{"compound": "cubic Si", "space_group": "Fd-3m, no. 227", "system": "1/2[1-10](111) slip, shuffle set", "method": "LDA on r²SCAN geometries", "remark": "not checked against measurements", "unstable stacking fault energy γ_usf with in-plane relaxation also allowed [mJ/m²]": 1436}
{"compound": "ZrN", "space_group": "Fm-3m", "system": "slip by 1/2[1-10] on (110), under 2% tensile biaxial strain in the plane", "method": "DFT-r2SCAN", "remark": "not checked against measurements", "unstable SFE with out-of-plane relaxation only [mJ/m²]": 1298, "fractional slip displacement at the energy maximum, relaxed only along the plane normal": 0.35, "maximum restoring stress, relaxation along the plane normal only [GPa]": 20.83}
{"compound": "SiC", "space_group": "P63mc", "system": "slip by 1/3[-1100] on (0001), 4H polytype, in the glide set, under 3% compressive strain along the plane's normal, counting the work against that constant stress", "method": "PBEsol on r²SCAN geometries", "remark": "not checked against measurements", "unstable SFE with out-of-plane relaxation only [mJ/m²]": 3244, "generalized stacking fault energy (GSFE) at the end of the slip path, relaxed only normal to the fault plane [mJ/m²]": 25.0}
{"compound": "cubic AlSb", "space_group": "F-43m, no. 216", "system": "1/2[1-10](111) slip, shuffle set, ε_xx = ε_yy = −2% with x and y in the slip plane", "method": "PBEsol on r²SCAN geometries", "remark": "not checked against measurements", "unstable SFE with out-of-plane relaxation only [mJ/m²]": 751}